Simulation summary

MACE-MPA-0 (machine-learned potential) predicts that Sc₂GaP [Cmcm, #63] ((001) biaxial strain, ε = +1%) has a strain-induced change in total energy of 1.826 meV atom⁻¹ and an average in-plane stress (tensile positive) of 1.466 GPa.

r2SCAN meta-GGA gives GaBN2 [Pmc21] a lattice thermal conductivity at 300 K, averaged over x, y and z of 60.86 W/m-K and an average lattice thermal conductivity of the isotopically pure crystal at 300 K of 65.28 W/m-K.

r2SCAN meta-GGA gives Rb₂TlInTe₂ [Pm, #6] a CBM effective mass of 0.43 mₑ.

DFT (PBEsol) predicts that TiRu₂AgAl₂ [Cmmm, #65] has a heat of formation of -0.48 eV/atom.

r2SCAN0+SOC gives monoclinic WO3 [P21/c] (+3% uniaxial strain along [010], other dimensions held) a calculated smallest direct gap of 3.834 eV, a strain-induced change in total energy of 4.228 meV atom⁻¹ and a longitudinal stress in uniaxial tension (+) or compression (−) of 2.995 GPa. When unstrained WO3 (P21/c) is measured, the smallest direct gap is 3.5 eV (direct optical gap, photoelectrochemical).

DFT (PBEsol) predicts that Rb3LuBr6 [R-3] has a CBM effective mass of 0.37 mₑ.

r2SCAN meta-GGA predicts that AgSc3As2Se2 [P-4m2] has a calculated band gap of 1.35 eV.

r2SCAN+SOC gives Ga₇NAs₆ [I-4m2, #119] a calculated band gap of 0.44 eV.

DFT (PBEsol) gives MnFe₂Zn₄ [R-3m, #166] a min. optical phonon freq. at Γ (imag. as negative) of 93.43 1/cm.

r2SCAN meta-GGA gives Y3LuGa4 [Cm] (remark: doubtful: two programs disagree under PBEsol) a mean Ga–neighbor distance (2 nearest neighbors) of 2.595 Å.

DFT (PBEsol) predicts that SrCaBi₂O₆ [R3, #146] ((10-10) biaxial strain, ε_∥ = -2.25%, ε_⊥ = 0) has an ε(0) of 19.7.

optB88-vdW gives SrMgZn2 [R3m] (remark: doubtful: it includes the strain energy of another functional's geometry) a heat of formation of -0.19 eV/atom.